First-principles data

Ta4Mo (I4/mmm, No. 139), (101) facet, slab thickness = 9.5 Å | PBEsol | theoretical Eg: 0.0 eV
manganese gallate (C2/m, No. 12), (010) facet, slab thickness = 4.5 Å | HSE06 (remark: not the ground state) | theoretical Eg: 2.1 eV
YScN2 (R-3m), (10-10) surface, 4.8 Å film | r²SCAN | theoretical Eg: 0.0 eV
MgZrSe2 (P63/mmc, No. 194), (10-10) facet, slab thickness = 9.6 Å | HSE06 | theoretical Eg: 0.0 eV
Na3H2I (Immm, No. 71) | HISS | theoretical Eg: 5.1 eV
MgZrAg (P4/nmm, No. 129), (101) facet, slab thickness = 12.6 Å | HSE12 | theoretical Eg: 0.0 eV
In3AlN2P2 (Pm) | r²SCAN | theoretical Eg: 0.0 eV
Sr2Ni3 (Cmce, No. 64), (110) facet, slab thickness = 6.7 Å | HSE12 | theoretical Eg: 0.0 eV
Sc4Cu2ZnAl (R-3m, No. 166) | r2SCAN+rVV10 | theoretical Eg: 0.0 eV
Pt2ZnSi2 (C2/m, No. 12), (110) facet, slab thickness = 8.2 Å | HSE06 | theoretical Eg: 0.0 eV
In6N5As (P31m, No. 157) | HSE06 | theoretical Eg: 0.4 eV
Y6Au4AlGa (I4/mmm, No. 139) | HSE12+SOC | theoretical Eg: 0.0 eV
Zr4Pt4SnGeSi2 (Pm, No. 6) | HSE06 | theoretical Eg: 1.5 eV
Hf3Rh2PdAl3 (P-62m, No. 189), (10-10) facet, slab thickness = 6.2 Å | BEEF-vdW | theoretical Eg: 0.0 eV
ordered AlAs0.5Sb0.5 (Amm2, No. 38), (010) facet, slab thickness = 8.1 Å | r²SCAN | theoretical Eg: 0.0 eV
ZrTi2VN4 (R-3m, No. 166) | HSE06 | theoretical Eg: 0.0 eV